DFT results

crystal; system; functional; remark; result
Si0.5Ge0.5(100) with Si-OH and Ge-H on every dimer, zigzagging between the two sides of the row; reaction Mo(CO)6 → Mo(CO)5* + CO, 1.22 nm² supercell, gas pressure 10 Pa; transition-state theory on rev-vdW-DF2//r2SCAN+rVV10; "this method missed its lab check on sticking probabilities; one random arrangement of the alloy"; "k_B T² d ln k/dT for the reaction from the adsorbed state at 250 °C 1.23 eV; common logarithm of the forward reaction rate coefficient (per second, from the adsorbed state) at 250 °C 0.9; log10(k_−1/s⁻¹) for the reverse step at 250 °C 8.5; log10 of the reaction probability at 250 °C -12.4"
bare TiN(100); "reaction [C4H9S]* + AlH3(NMe3) → H* + [C4H9S]AlH2(NMe3) (AlH3(NMe3) = trihydrido(trimethylamine)aluminium) at a full inhibitor layer of butanethiol (bound by BuSH → C4H9S* + ½ H2; 5.6 per nm²), 1.78 nm² cell"; r2SCAN+rVV10; "not checked against measurements; a higher saddle may lie on the way; from a constrained structure, not a true saddle; the reference layer relaxed to a lower form; the top is only an upper limit; the top may be a constrained point on the way into the layer"; TS energy relative to separated reactants 1.43 eV
amorphous HfO2 with 6.7 OH/nm²; "HfCl4 adsorbed on a full inhibitor layer of CF3COOH (bound by CF3COOH + OH* → C2O2F3* + H2O; 4.2 per nm²), simulation cell cross-section 1.19 nm²"; r2SCAN+rVV10; "not checked against measurements; one patch of a glass that a learned potential made"; E_ads of the molecule (negative = bound) -0.53 eV
amorphous SiO2 with 4.1 OH/nm²; "reaction O-[C3H9Si]* + Mo(MeCp)(CO)2(NO) → O-Mo(CO)2(NO)* + [C3H9Si]MeCp (Mo(MeCp)(CO)2(NO) = dicarbonyl(methylcyclopentadienyl)(nitrosyl)molybdenum) at a full inhibitor layer of (dimethylamino)trimethylsilane (bound by SiMe3(NMe2) + H* → SiC3H9* + C2H7N; 2.8 per nm²), less one molecule per cell,, simulation cell cross-section 1.45 nm²"; rev-vdW-DF2//r2SCAN+rVV10; "not checked against measurements; one patch of a glass that a learned potential made; the slab has a lower form"; "energy of the adsorbed products relative to the separated reactants 2.59 eV; overall energy change of reaction from isolated reactants to isolated products 2.55 eV"
clean (0001) facet of Ru; "reaction Ir(acac)3 → C15H20IrO6* + H* (by C-H scission; Ir(acac)3 = tris(acetylacetonato)iridium), 1.57 nm² supercell, gas pressure 10 Pa"; transition-state theory on optB88-vdW//r2SCAN+rVV10; r2SCAN+rVV10 missed its lab check on sticking probabilities; "log10(k_−1/s⁻¹) for the reverse step at 250 °C 5.5; log10 of the reaction probability at 250 °C 0.0"
clean (111) facet of Cu; "reaction AlH3(NMe3) → AlH2(NMe3)* + H* (AlH3(NMe3) = trihydrido(trimethylamine)aluminium) at a full inhibitor layer of aniline (bound by aniline → C6H6N* + ½ H2; 5.4 per nm²), 1.48 nm² supercell, gas pressure 10 Pa"; transition-state theory on rev-vdW-DF2//r2SCAN+rVV10; "not checked against measurements; a lower path may exist; from a constrained structure, not a true saddle; with estimated vibrations"; common logarithm of the forward reaction rate coefficient (per second, from the adsorbed state) at 250 °C -24.4
disordered RuO2 layer on Ru(0001), with 3.8 OH per nm² (a model of ruthenium's native oxide); "reaction [C4H9S]* + Ru(EtCp)2 → EtCp* + [C4H9S]Ru(EtCp) (Ru(EtCp)2 = bis(ethylcyclopentadienyl)ruthenium) at a full inhibitor layer of butanethiol (bound by BuSH + OH* → C4H9S* + H2O; 3.8 per nm²), less one molecule per cell,, 1.57 nm² supercell, gas pressure 10 Pa"; transition-state theory on optB88-vdW//r2SCAN+rVV10; "not checked against measurements; from a constrained structure, not a true saddle; its electronic state is in doubt; one patch of a glass that a learned potential made; the reference layer relaxed to a lower form; with estimated vibrations"; "base-10 logarithm of the per-site net rate in s⁻¹ at 150 °C, assuming no competing reactions -32.8; base-10 logarithm of the per-site net rate in s⁻¹ at 250 °C, assuming no competing reactions -25.7; base-10 logarithm of the per-site net rate in s⁻¹ at 350 °C, assuming no competing reactions -20.9"
hydroxylated h-La2O3(0001) with 10.0 OH nm⁻²; "reaction O-H* + MoCl5 → O-MoCl4* + HCl at a full inhibitor layer of aniline (bound by aniline + OH* → C6H6N* + H2O; 3.3 per nm²), simulation cell cross-section 1.20 nm²"; rev-vdW-DF2//r2SCAN+rVV10; "not checked against measurements; a surface atom is drawn up, over an unknown barrier; from a constrained structure, not a true saddle; the reference layer relaxed to a lower form; the slab has a lower form; the surface has many forms, and lower ones may exist; the true top may be higher"; "TS energy relative to separated reactants 0.34 eV; transition-state destabilization by the inhibitor (positive if raised), inhibited minus uninhibited surface at their respective best sites 3.63 eV"
clean (110) facet of W; "reaction [C4H9S]* + MoO2(acac)2 → acac* + [C4H9S]MoO2(acac) (MoO2(acac)2 = bis(acetylacetonato)dioxomolybdenum) at a full inhibitor layer of butanethiol (bound by BuSH → C4H9S* + ½ H2; 6.1 per nm²), 1.48 nm² supercell, gas pressure 10 Pa"; transition-state theory on optB88-vdW//r2SCAN+rVV10; "not checked against measurements; from a constrained structure, not a true saddle; its electronic state is in doubt; with estimated vibrations"; common logarithm of the forward reaction rate coefficient (per second, from the adsorbed state) at 250 °C -72.1
clean (110) facet of Mo; "reaction Ru(cymene)(chd) → C16H21Ru* + H* (by C-H scission; Ru(cymene)(chd) = (1,3-cyclohexadiene)(p-cymene)ruthenium), 1.12 nm² supercell, gas pressure 10 Pa"; transition-state theory on optB88-vdW//r2SCAN+rVV10; "r2SCAN+rVV10 missed its lab check on sticking probabilities; assumes that the H is carried off; crowded by its periodic images; the adsorbed molecule has a nearly broken bond"; "base-10 logarithm of the per-site net rate in s⁻¹ at 150 °C, assuming no competing reactions -7.9; base-10 logarithm of the per-site net rate in s⁻¹ at 250 °C, assuming no competing reactions -3.9; base-10 logarithm of the per-site net rate in s⁻¹ at 350 °C, assuming no competing reactions -1.3; base-10 logarithm of the per-site net rate in s⁻¹ at 450 °C, assuming no competing reactions 0.7"